Relaxed structures from a DFT study of Cu on Ga's site at the Ga core of the 30° Shockley partial in GaSb (F-43m)

They can include metastable forms and reference structures, such as a clean host or a free molecule. Learned potentials proposed many of the starting structures, and made any amorphous part.

The defect in the dipole's cell (CuGa287Sb288, charge -2), relaxed in r2SCAN:
576
Lattice="23.1983 -21.2788 1.0439 21.9976 21.2788 -0.9209 0 0 17.3492" pbc="T T T"
Sb 13.518 10.197 -0.392
Ga 31.076 11.063 -0.312
Sb 18.607 6.641 -0.199
Sb 26.133 6.619 -0.165
Ga 21.118 7.516 -0.164
Ga 28.63 7.498 -0.222
Sb 21.085 10.17 -0.177
Sb 28.594 10.152 -0.227
Ga 23.592 11.048 -0.171
Ga 16.043 11.085 -0.249
Sb 16.05 13.741 -0.221
Ga 26.089 14.587 -0.164
Ga 18.675 3.989 -0.128
Ga 26.209 3.966 -0.107
Sb 23.589 13.704 -0.133
Ga 18.572 14.613 -0.144
Sb 26.118 17.244 -0.084
Sb 18.629 17.27 -0.055
Ga 23.834 0.429 0.049
Ga 21.151 18.145 -0.027
Sb 14.019 -0.478 0.148
Ga 16.462 0.455 0.056
Ga 14.036 -3.141 0.304
Ga 29.071 -3.106 0.255
Sb 34.342 -3.822 0.414
Ga 11.609 -6.826 0.502
Ga 34.197 -6.482 0.517
Sb 11.627 -4.212 0.509
Sb 9.079 -7.583 0.641
Ga 6.605 -3.13 0.773
Cu 36.748 -3.042 0.912
Sb 6.648 -0.451 0.935
Ga 4.209 0.479 1.048
Sb 44.583 -0.464 1.185
Ga 42.095 0.423 1.251
Sb 4.563 3.122 1.305
Ga 7.117 3.995 1.373
Sb 36.945 -0.534 1.455
Sb 7.179 6.656 1.475
Ga 37.321 4.054 1.625
Sb 37.353 6.694 1.663
Ga 9.716 7.517 1.687
Ga 12.26 11.14 1.743
Sb 12.36 3.052 1.829
Sb 34.836 3.216 1.829
Ga 32.366 7.558 1.8
Sb 32.342 10.199 1.828
Ga 14.867 3.987 1.946
Sb 14.812 6.645 1.858
Sb 29.892 6.628 1.936
Sb 17.309 10.185 1.932
Sb 10.367 -0.671 2.004
Ga 29.96 3.969 2.002
Sb 22.377 6.625 2.014
Ga 17.332 7.529 1.954
Ga 24.88 7.503 2.005
Sb 24.844 10.157 1.993
Ga 27.342 11.035 1.951
Ga 19.824 11.063 1.989
Sb 19.833 13.72 2.025
Sb 27.331 13.687 1.984
Ga 22.343 14.598 2.047
Sb 32.556 -0.443 2.134
Sb 19.945 3.093 2.065
Sb 27.471 3.082 2.064
Ga 22.449 3.971 2.076
Sb 22.394 17.255 2.133
Ga 24.899 18.149 2.112
Sb 25.137 -0.456 2.208
Ga 20.099 0.444 2.239
Ga 27.635 0.426 2.163
Sb 17.61 -0.446 2.286
Ga 12.734 0.444 2.261
Sb 20.255 -18.181 2.387
Ga 22.753 -17.274 2.352
Sb 22.828 -14.615 2.431
Ga 25.337 -13.727 2.44
Ga 22.83 -6.641 2.436
Sb 22.769 -3.987 2.367
Ga 17.753 -3.1 2.393
Ga 25.274 -3.109 2.369
Ga 17.845 -13.708 2.498
Sb 17.852 -11.057 2.522
Sb 25.366 -11.068 2.471
Ga 20.349 -10.175 2.473
Ga 27.881 -10.184 2.514
Sb 20.328 -7.522 2.455
Sb 27.878 -7.526 2.487
Ga 15.313 -6.66 2.536
Sb 15.272 -4.005 2.481
Sb 30.358 -3.973 2.466
Ga 32.891 -3.084 2.463
Ga 30.396 -6.631 2.559
Ga 10.335 -3.26 2.615
Ga 34.878 0.686 2.615
Sb 32.947 -11.084 2.676
Ga 12.85 -10.222 2.663
Sb 12.834 -7.578 2.694
Sb 35.492 -7.465 2.708
Ga 7.825 -6.714 2.827
Sb 7.841 -4.07 2.887
Sb 38.005 -3.921 2.942
Ga 38.022 -6.566 2.99
Ga 8.108 0.457 2.994
Ga 40.546 -3.154 3.182
Sb 3.045 -0.46 3.221
Ga 0.566 0.448 3.286
Sb 40.872 -0.486 3.411
Ga 38.399 0.395 3.476
Sb 8.431 3.073 3.527
Sb 38.54 3.086 3.741
Ga 36.113 7.559 3.85
Ga 10.997 3.895 3.92
Sb 10.996 6.584 3.888
Sb 13.519 10.196 3.939
Ga 33.636 4.165 3.987
Sb 33.592 6.775 3.984
Ga 13.516 7.519 3.999
Ga 31.095 11.052 4.022
Sb 18.6 6.633 4.139
Ga 28.641 7.512 4.11
Sb 28.6 10.164 4.109
Ga 16.045 11.075 4.094
Sb 16.06 13.733 4.112
Sb 16.152 3.095 4.158
Sb 31.218 3.082 4.156
Ga 18.669 3.978 4.213
Ga 26.213 3.965 4.227
Sb 26.146 6.621 4.169
Ga 21.113 7.512 4.174
Sb 21.087 10.168 4.157
Ga 23.595 11.05 4.166
Sb 23.603 13.707 4.201
Ga 18.58 14.602 4.205
Ga 26.106 14.593 4.172
Sb 26.155 17.254 4.248
Ga 31.297 0.396 4.298
Sb 23.718 3.085 4.254
Sb 18.638 17.259 4.291
Ga 21.151 18.147 4.321
Sb 21.397 -0.45 4.393
Sb 28.818 -0.459 4.388
Ga 23.886 0.434 4.369
Ga 16.294 0.451 4.425
Sb 23.993 -18.165 4.513
Ga 26.513 -17.262 4.526
Ga 21.51 -3.103 4.526
Sb 13.791 -0.472 4.543
Ga 19.016 -17.274 4.573
Sb 19.083 -14.615 4.646
Sb 26.593 -14.604 4.612
Ga 21.579 -13.724 4.608
Sb 21.598 -11.066 4.639
Ga 24.103 -10.182 4.635
Sb 24.088 -7.527 4.616
Ga 19.075 -6.643 4.625
Ga 26.6 -6.65 4.64
Sb 19.017 -3.99 4.559
Sb 26.542 -3.995 4.563
Ga 14.008 -3.122 4.644
Ga 29.054 -3.107 4.596
Ga 29.117 -13.719 4.676
Sb 29.159 -11.055 4.697
Ga 16.604 -10.18 4.702
Sb 16.582 -7.531 4.69
Sb 34.27 -3.864 4.735
Sb 14.119 -11.085 4.798
Ga 31.686 -10.164 4.816
Sb 31.708 -7.49 4.755
Ga 11.546 -6.651 4.848
Ga 34.235 -6.544 4.842
Sb 11.522 -3.979 4.861
Sb 9.072 -7.577 4.978
Ga 6.665 -3.143 5.104
Ga 34.911 0.691 5.136
Ga 36.879 -3.105 5.193
Sb 6.914 -0.475 5.211
Ga 4.412 0.453 5.338
Sb 44.505 -0.461 5.558
Ga 42.02 0.439 5.629
Sb 4.592 3.111 5.632
Sb 37.191 -0.473 5.686
Ga 7.133 3.986 5.691
Sb 7.191 6.65 5.8
Ga 37.346 4.057 5.92
Sb 37.361 6.696 5.997
Ga 9.724 7.512 6.017
Sb 34.879 3.186 6.075
Ga 12.262 11.116 6.082
Sb 12.321 3.031 6.185
Sb 14.8 6.626 6.2
Ga 32.357 7.572 6.185
Sb 32.34 10.209 6.189
Ga 14.848 3.961 6.291
Ga 29.949 3.975 6.301
Sb 22.381 6.624 6.348
Sb 29.884 6.633 6.276
Ga 17.325 7.509 6.294
Ga 24.883 7.5 6.336
Sb 17.312 10.166 6.267
Sb 24.844 10.154 6.329
Ga 19.829 11.048 6.326
Ga 27.342 11.03 6.29
Sb 27.327 13.681 6.328
Sb 32.76 -0.382 6.406
Sb 19.951 3.092 6.399
Sb 27.463 3.083 6.404
Ga 22.453 3.971 6.411
Sb 19.847 13.705 6.36
Ga 22.355 14.594 6.38
Ga 24.917 18.155 6.438
Ga 20.126 0.443 6.535
Ga 27.584 0.427 6.546
Sb 22.414 17.252 6.462
Sb 17.644 -0.451 6.556
Sb 25.101 -0.459 6.574
Sb 20.243 -18.17 6.728
Ga 22.748 -17.269 6.694
Sb 22.765 -3.989 6.711
Ga 17.754 -3.104 6.717
Ga 25.268 -3.111 6.711
Sb 22.824 -14.611 6.77
Ga 17.853 -13.708 6.829
Ga 25.334 -13.717 6.78
Sb 25.369 -11.059 6.807
Ga 20.35 -10.176 6.814
Sb 20.324 -7.522 6.799
Sb 27.891 -7.514 6.823
Ga 22.826 -6.643 6.779
Sb 15.274 -4.009 6.8
Sb 30.386 -3.954 6.796
Ga 32.914 -3.024 6.824
Ga 12.566 0.427 6.763
Sb 17.853 -11.057 6.863
Ga 27.887 -10.174 6.854
Ga 15.319 -6.663 6.861
Ga 30.415 -6.619 6.895
Sb 32.947 -11.088 7.013
Ga 12.849 -10.224 6.965
Sb 12.837 -7.583 6.959
Sb 35.479 -7.487 7.066
Ga 10.306 -3.256 7.14
Ga 7.819 -6.726 7.172
Ga 38.016 -6.641 7.326
Sb 7.818 -4.085 7.26
Sb 38.048 -3.979 7.432
Ga 40.591 -3.122 7.518
Sb 3.104 -0.452 7.482
Ga 7.935 0.482 7.5
Ga 0.624 0.452 7.566
Sb 10.289 -0.664 7.753
Sb 40.762 -0.454 7.8
Ga 38.265 0.47 7.938
Sb 8.392 3.095 7.884
Sb 38.508 3.134 8.089
Sb 10.985 6.589 8.231
Ga 36.109 7.561 8.186
Ga 10.976 3.904 8.269
Ga 33.652 3.997 8.296
Sb 33.627 6.658 8.307
Ga 13.511 7.513 8.339
Sb 13.518 10.189 8.281
Sb 28.594 10.152 8.449
Ga 16.049 11.058 8.423
Ga 31.076 11.064 8.365
Sb 16.171 3.091 8.494
Sb 31.183 3.11 8.482
Ga 18.677 3.983 8.547
Sb 18.611 6.633 8.476
Sb 26.133 6.62 8.51
Ga 21.121 7.511 8.511
Ga 28.629 7.498 8.453
Sb 21.091 10.165 8.498
Ga 23.596 11.045 8.504
Sb 16.072 13.718 8.452
Sb 23.596 13.701 8.542
Ga 18.595 14.596 8.531
Ga 26.094 14.586 8.511
Ga 31.42 0.463 8.55
Sb 23.712 3.082 8.595
Ga 26.208 3.966 8.567
Sb 26.124 17.243 8.59
Sb 18.66 17.254 8.622
Ga 21.179 18.149 8.65
Sb 21.341 -0.451 8.744
Sb 28.919 -0.45 8.687
Ga 23.833 0.429 8.723
Ga 16.462 0.454 8.73
Sb 24.007 -18.163 8.841
Sb 14.019 -0.478 8.823
Ga 19.013 -17.276 8.92
Ga 26.526 -17.264 8.852
Sb 26.599 -14.606 8.94
Ga 21.576 -13.727 8.949
Sb 18.999 -3.987 8.899
Sb 26.558 -3.986 8.896
Ga 21.494 -3.103 8.864
Ga 29.076 -3.102 8.93
Sb 19.076 -14.615 8.988
Ga 29.125 -13.73 9.007
Sb 21.601 -11.068 8.977
Sb 29.159 -11.064 9.033
Ga 16.591 -10.187 9.04
Ga 24.107 -10.181 8.974
Sb 16.564 -7.533 9.031
Sb 24.097 -7.524 8.952
Ga 19.058 -6.642 8.965
Ga 26.61 -6.643 8.975
Ga 14.035 -3.141 8.979
Sb 14.094 -11.067 9.136
Sb 31.698 -7.496 9.1
Sb 34.231 -3.873 9.1
Ga 31.685 -10.172 9.155
Ga 11.608 -6.826 9.177
Ga 34.223 -6.557 9.201
Sb 11.627 -4.212 9.184
Sb 9.078 -7.582 9.317
Ga 6.609 -3.13 9.448
Ga 36.787 -3.048 9.601
Sb 6.648 -0.451 9.61
Ga 4.209 0.48 9.724
Sb 44.591 -0.461 9.86
Ga 42.109 0.435 9.929
Sb 4.564 3.122 9.981
Ga 7.119 3.993 10.048
Sb 36.943 -0.401 10.095
Sb 7.179 6.654 10.151
Ga 37.32 4.042 10.304
Sb 37.352 6.685 10.337
Ga 9.716 7.51 10.363
Ga 12.261 11.11 10.424
Sb 12.36 3.05 10.503
Sb 34.834 3.205 10.503
Sb 14.813 6.641 10.534
Ga 32.365 7.557 10.476
Sb 32.342 10.198 10.504
Ga 14.868 3.983 10.62
Sb 29.89 6.627 10.612
Ga 17.334 7.519 10.627
Sb 17.315 10.173 10.606
Ga 27.343 11.035 10.626
Sb 10.367 -0.671 10.679
Sb 19.946 3.091 10.741
Sb 27.469 3.082 10.738
Ga 29.957 3.969 10.679
Sb 22.378 6.623 10.69
Ga 24.88 7.502 10.68
Sb 24.845 10.156 10.67
Ga 19.83 11.055 10.663
Sb 19.842 13.711 10.704
Sb 27.333 13.687 10.661
Ga 22.351 14.595 10.721
Sb 32.525 -0.448 10.807
Ga 27.63 0.427 10.841
Ga 22.449 3.97 10.751
Sb 22.405 17.252 10.811
Ga 24.908 18.149 10.787
Sb 25.134 -0.457 10.882
Ga 12.735 0.443 10.935
Ga 20.099 0.443 10.915
Ga 22.759 -17.272 11.027
Sb 22.767 -3.988 11.039
Ga 25.272 -3.11 11.042
Sb 17.61 -0.447 10.961
Sb 20.258 -18.174 11.063
Sb 22.829 -14.614 11.106
Ga 25.339 -13.726 11.115
Sb 25.367 -11.067 11.145
Ga 20.347 -10.179 11.147
Sb 20.326 -7.525 11.128
Ga 22.828 -6.642 11.11
Sb 30.359 -3.978 11.145
Ga 17.752 -3.1 11.068
Ga 17.845 -13.715 11.173
Sb 17.85 -11.063 11.197
Ga 27.883 -10.184 11.19
Sb 27.879 -7.526 11.162
Ga 15.312 -6.66 11.211
Ga 30.399 -6.637 11.246
Sb 15.271 -4.005 11.156
Ga 32.881 -3.068 11.216
Ga 12.848 -10.222 11.338
Ga 10.336 -3.26 11.29
Sb 32.944 -11.09 11.356
Sb 12.833 -7.578 11.37
Sb 35.48 -7.493 11.412
Ga 34.818 0.69 11.352
Ga 7.825 -6.713 11.503
Sb 7.842 -4.069 11.563
Ga 38.02 -6.651 11.656
Sb 38.06 -3.994 11.747
Ga 8.109 0.456 11.669
Ga 40.61 -3.14 11.848
Sb 3.044 -0.46 11.897
Ga 0.565 0.449 11.969
Sb 40.885 -0.48 12.087
Ga 38.41 0.371 12.214
Sb 8.431 3.072 12.203
Sb 38.536 3.072 12.419
Ga 36.112 7.554 12.525
Ga 10.997 3.893 12.595
Sb 10.995 6.582 12.565
Sb 13.517 10.189 12.625
Ga 33.634 4.154 12.667
Sb 33.592 6.766 12.657
Ga 13.516 7.514 12.676
Ga 31.094 11.053 12.697
Sb 16.152 3.095 12.834
Sb 31.213 3.078 12.832
Sb 18.6 6.632 12.816
Sb 26.145 6.621 12.845
Ga 21.113 7.511 12.85
Ga 28.64 7.512 12.786
Sb 21.087 10.167 12.836
Sb 28.6 10.164 12.784
Ga 23.594 11.049 12.841
Ga 16.044 11.068 12.76
Sb 16.059 13.724 12.798
Ga 26.105 14.593 12.847
Sb 23.718 3.085 12.93
Ga 18.669 3.978 12.889
Ga 26.212 3.964 12.904
Sb 23.602 13.707 12.879
Ga 18.579 14.601 12.872
Sb 26.156 17.254 12.925
Ga 23.885 0.433 13.046
Ga 31.289 0.392 12.992
Sb 18.633 17.255 12.983
Ga 21.147 18.144 12.991
Sb 21.396 -0.451 13.069
Sb 28.81 -0.462 13.063
Ga 16.294 0.451 13.1
Sb 23.993 -18.165 13.19
Ga 26.513 -17.262 13.202
Sb 19.017 -3.991 13.233
Sb 26.539 -3.997 13.233
Ga 21.509 -3.104 13.2
Sb 13.792 -0.472 13.218
Ga 19.016 -17.284 13.254
Sb 19.079 -14.622 13.323
Sb 26.592 -14.605 13.288
Ga 21.577 -13.729 13.284
Sb 21.595 -11.07 13.313
Ga 24.101 -10.185 13.309
Sb 24.085 -7.529 13.288
Ga 26.596 -6.652 13.315
Ga 19.074 -6.644 13.299
Ga 14.008 -3.121 13.32
Ga 29.049 -3.11 13.278
Ga 29.116 -13.721 13.352
Sb 29.157 -11.058 13.373
Ga 16.603 -10.184 13.377
Sb 16.581 -7.533 13.364
Sb 31.704 -7.495 13.44
Sb 14.118 -11.089 13.471
Ga 31.684 -10.169 13.498
Ga 11.546 -6.65 13.523
Sb 11.522 -3.979 13.537
Sb 34.254 -3.871 13.457
Ga 34.231 -6.553 13.551
Sb 9.072 -7.576 13.654
Ga 6.665 -3.142 13.78
Sb 6.914 -0.475 13.886
Ga 34.911 0.665 13.867
Ga 36.856 -3.129 13.966
Ga 4.41 0.452 14.014
Sb 44.496 -0.464 14.236
Ga 42.007 0.43 14.338
Sb 4.591 3.11 14.307
Sb 37.192 -0.49 14.406
Ga 7.132 3.985 14.367
Sb 7.19 6.649 14.476
Ga 37.347 4.05 14.606
Sb 37.36 6.69 14.67
Ga 9.722 7.512 14.693
Sb 34.878 3.178 14.755
Ga 12.257 11.129 14.761
Sb 12.321 3.032 14.861
Sb 14.799 6.628 14.878
Ga 32.358 7.57 14.858
Sb 17.306 10.176 14.944
Sb 32.34 10.208 14.861
Ga 14.848 3.962 14.966
Ga 29.948 3.974 14.98
Sb 22.379 6.625 15.024
Sb 29.884 6.632 14.95
Ga 17.322 7.517 14.967
Ga 24.882 7.501 15.012
Sb 24.842 10.155 15.005
Ga 27.341 11.03 14.965
Ga 19.823 11.055 15
Sb 19.836 13.711 15.04
Sb 27.326 13.681 15.004
Sb 32.747 -0.417 15.086
Sb 19.951 3.093 15.075
Sb 27.462 3.081 15.08
Ga 22.453 3.972 15.087
Ga 22.346 14.596 15.054
Sb 22.404 17.253 15.139
Ga 24.909 18.154 15.112
Sb 17.644 -0.452 15.231
Sb 25.102 -0.46 15.25
Ga 20.126 0.444 15.21
Ga 27.586 0.426 15.227
Sb 20.239 -18.176 15.411
Ga 22.744 -17.272 15.371
Sb 22.821 -14.614 15.446
Sb 22.765 -3.99 15.384
Ga 17.756 -3.104 15.391
Ga 25.268 -3.112 15.385
Ga 12.567 0.428 15.437
Ga 17.851 -13.711 15.506
Ga 25.33 -13.72 15.455
Sb 17.852 -11.06 15.537
Sb 25.365 -11.062 15.482
Ga 20.349 -10.177 15.488
Ga 27.882 -10.178 15.53
Sb 20.324 -7.524 15.473
Sb 27.883 -7.519 15.497
Ga 15.319 -6.663 15.535
Ga 22.826 -6.644 15.453
Sb 15.275 -4.009 15.475
Sb 30.375 -3.958 15.468
Ga 12.849 -10.225 15.638
Sb 12.838 -7.583 15.633
Ga 30.403 -6.621 15.579
Ga 32.91 -3.063 15.586
Sb 32.945 -11.09 15.693
Sb 35.481 -7.48 15.763
Ga 7.818 -6.725 15.847
Ga 10.305 -3.256 15.816
Sb 7.817 -4.085 15.936
Ga 38.015 -6.585 15.988
Sb 37.965 -3.958 16.223
Ga 40.508 -3.148 16.185
Sb 3.101 -0.453 16.157
Ga 0.619 0.448 16.244
Ga 7.936 0.483 16.175
Sb 10.289 -0.663 16.427
Sb 40.726 -0.47 16.486
Sb 8.392 3.095 16.559
Ga 38.225 0.467 16.707
Sb 38.513 3.135 16.769
Ga 10.975 3.907 16.944
Sb 10.985 6.592 16.906
Ga 36.111 7.563 16.86
Ga 33.651 4.002 16.976
Sb 33.627 6.661 16.979
Ga 13.51 7.523 17.014
Ga 31.434 0.46 17.239
Sb 16.171 3.093 17.169
Sb 31.185 3.107 17.156
Sb 23.713 3.082 17.269
Sb 21.342 -0.451 17.419
Sb 28.928 -0.451 17.362
Sb 24.003 -18.167 17.517
Ga 26.521 -17.266 17.526
Ga 21.497 -3.103 17.539
Ga 19.01 -17.269 17.6
Sb 26.595 -14.61 17.615
Ga 21.576 -13.723 17.624
Ga 24.107 -10.18 17.649
Sb 24.096 -7.524 17.626
Ga 19.06 -6.642 17.639
Sb 19.002 -3.987 17.573
Sb 26.554 -3.985 17.57
Sb 19.078 -14.61 17.665
Ga 29.12 -13.733 17.682
Sb 21.601 -11.065 17.652
Sb 29.154 -11.068 17.707
Ga 16.592 -10.185 17.714
Sb 16.565 -7.532 17.705
Ga 26.608 -6.642 17.65
Sb 14.095 -11.065 17.809
Ga 31.676 -10.168 17.83
Sb 31.698 -7.498 17.771
